Calculated properties

tetragonal Zn<sub>7</sub>IrSr<sub>2</sub> (space group P-4m2, No. 115) by r2SCAN+D3(BJ)+SOC → DOS within ~0.4 eV of E<sub>F</sub> 0.441 states/eV per atom
hexagonal AuSrP (space group P-6m2, No. 187), Ag substituting for Au, dopant: Ag, 25% by HSE03 → DOS within ~0.4 eV of E<sub>F</sub> 0.171 states/eV per atom
FrYO2 (space group P63/mmc), (11-20) surface, 8.9 Å film by HSE → theoretical band gap 2.40 eV
keatite (SiO<sub>2</sub>), P substituting for Si (site 1 of 2), substitution level 1/12 by r²SCAN → substitution energy E<sub>sub</sub> 6.27 eV
triclinic Cu<sub>11</sub>Sc<sub>13</sub>B<sub>2</sub>O<sub>26</sub> (space group P1, No. 1), pair in the far arrangement by GGA-PBEsol (remark: doubtful: the cells may differ in a second way, such as a distortion that only some of them made, so their differences needn't come from the stated change) → defect–defect interaction energy (negative if attractive) -3.324 eV
orthorhombic MoYO<sub>3</sub>(0 0 1) surface (space group Pnma, No. 62), 10.4 Å thin film by HISS (remark: not the ground state) → theoretical band gap 1.78 eV
Pd<sub>3</sub>La<sub>3</sub>Ge, (010)-oriented slab, ca. 9 Å thick, in the ordered crystal's own setting, outermost La sites occupied by Y by r²SCAN → DOS within ~0.2 eV of E<sub>F</sub> 0.668 states/eV per atom
Ni3Au2Zn3 (space group P-4m2), Li substituting for Au (next to 4 Ni and 8 Zn), 25% Li by r²SCAN (remark: doubtful: the k-mesh, or the interpolation on it, may be too coarse) → DOS within ~0.4 eV of E<sub>F</sub> 0.486 states/eV per atom
monoclinic Sn<sub>3</sub>Ge<sub>7</sub>C<sub>2</sub> (space group Cm, No. 8) by GGA-PBEsol → DOS within ~0.4 eV of E<sub>F</sub> 0.195 states/eV per atom
orthorhombic Al<sub>3</sub>Zn<sub>3</sub>Ta<sub>2</sub> (space group Pmmm, No. 47), Ag substituting for Zn (next to 4 Al, 4 Ta and 4 Zn), substitution level 1/12 by TM → DOS within ~0.4 eV of E<sub>F</sub> 0.310 states/eV per atom
orthorhombic AlBP<sub>2</sub>(1 0 0) surface (space group Pmn2<sub>1</sub>, No. 31), 12.1 Å thin film by HSE → specific surface energy 0.54 J/m^2
tetragonal HgAgCuSiS<sub>4</sub> (space group I-4, No. 82) by GW (G0W0 from HSE06) → theoretical band gap 1.43 eV